We ran r2SCAN on BiGaCr$_2$S$_6$ in P2$_1$/m, no. 11 and found that its absolute local spin moment on Cr including SOC is 2.77 μB.